DFT-r2SCAN predicts that InSbO4 (space group C2/m) has a density of 5.873 g/cm3, an average nearest-neighbor distance of 1.960 Å, a cell parameter a of 13.15 Å, a lattice parameter b of 3.950 Å, a lattice constant c of 6.824 Å and a conventional unit cell angle β of 106.4 degrees. In experiments on InSbO4 (monoclinic), the density is 6.89 g/cm³.